DFT results

compound & symmetry & system & functional & remark & result \\
\hline
zinc-blende GaP & F-43m, #216 & V_Ga–V_P, charge -1, spin 1/2, about Cs symmetry, nucleus: Ga with 4 P at 2.36 to 2.38 Å, 3.71 Å from the atom with the most spin, mean of 2 alike & DFT-HSE06 & this charge is never the stable one; the isotropic part lacks core polarization & isotropic hf interaction constant a of ⁶⁹Ga 29.5 MHz; Ga-69 dipolar hyperfine constant A_dip (A∥ = A_iso + 2A_dip) 2.09 MHz \\
gaseous HfCl3(NEt2) & - & - & PBE0-D3(BJ) & - & shortest centre–ligand Hf–Cl bond length 2.324 angstrom; upper end of the range of central Hf to ligand Cl distances 2.337 angstrom; coordination bond length Hf-N, central atom to ligand 1.965 angstrom; IAO atomic charge at the Hf center 1.25 e; central-atom Hf charge from Bader charge analysis 2.42 e \\
a-In–Ga–Zn–O with cation ratio In:Ga:Zn = 5:1:6 & - & O atom (neighbours In at 2.09 Å (which has 6 O), In at 2.14 Å (4 O), In at 2.19 Å (6 O), In at 2.38 Å (6 O); 3.1 Å from the defect) at an O vacancy (charge +1; the missing O was bonded to 4 In; nearest metals In at 1.7 Å, In at 2.2 Å, In at 2.3 Å, In at 2.4 Å and Zn at 3.7 Å) & LAK on r2SCAN geometries & a learned potential made the glass; it may ionize in a larger cell; this form is never the stable one in HSE06 & site-projected s spin magnetisation (PAW sphere) 0.005 electrons; p-electron spin moment of the atom within its PAW sphere 0.037 electrons \\
Re3Ge7 & Cmcm, #63 & r2SCAN structure, axes a < b < c & PBEsol + Boltzmann transport with a constant mean free path & the same calculation in r2SCAN missed its lab check; so anisotropic that a polycrystal's value can lie far from the mean & ordinary Hall coefficient R_0 at 295 K in a weak field parallel to a (negative for electron-like carriers) -28.9 ×10⁻¹⁰ m³/C; weak-field ordinary Hall coefficient at 295 K with the magnetic field along the b axis -7.67 ×10⁻¹⁰ m³/C; low-field ordinary Hall coefficient R_H at 295 K for B ∥ c -4.66 ×10⁻¹⁰ m³/C; orientation-averaged normal Hall coefficient at 295 K (low field, negative for n-type conduction) -13.7 ×10⁻¹⁰ m³/C \\
vanadium on Zr's site in free-standing monolayer 1T-ZrSe2 & - & - & rev-vdW-DF2 & such values missed their lab check & (2−/−) level relative to the valence band maximum 0.66 eV; (2−/−) level's depth below the conduction band minimum -0.20 eV; ε(-1/-2) vs. vacuum -5.11 eV \\
InPd2Y2 & P4/mbm, #127 & r2SCAN structure & r2SCAN + Boltzmann transport with a constant relaxation time & this method missed its lab check on Hall coefficients for a constant mean free path; a component's sign depends on the scattering that is assumed & ordinary Hall coefficient R_0 at 295 K in a weak field parallel to a (negative for electron-like carriers) -0.348 ×10⁻¹⁰ m³/C; low-field ordinary Hall coefficient R_H at 295 K for B ∥ c -5.04 ×10⁻¹⁰ m³/C; orientation-averaged normal Hall coefficient at 295 K (low field, negative for n-type conduction) -1.91 ×10⁻¹⁰ m³/C \\
otherwise hydrogen-terminated Si(110) surface & - & reaction Br* + H* → HBr(g) (recombinative desorption) at two bonded surface atoms (Si-Br and Ge-H), 1.25 nm² cell & HSE06-D3(BJ)//r2SCAN+rVV10 with a ωB97M-V cluster correction & r2SCAN+rVV10 missed its lab check on barriers & activation barrier 2.48 eV; reverse activation energy from the adsorbed products 0.04 eV; overall barrier height, largest energy difference between any state and a later, higher one, counting desorption 2.82 eV \\
H-terminated Si(111) (one H per surface Si atom) & - & etch step (*Si)SiH2(OH) + H(g) → *Si• + SiH3(OH)(g) (H• breaking the last Si-Si back bond), 1.15 nm² cell & r2SCAN+rVV10 & this method missed its lab check on barriers; no saddle was found; semilocal DFT tends to lower or remove radicals' barriers & activation energy relative to the start of the reaction path 0.00 eV \\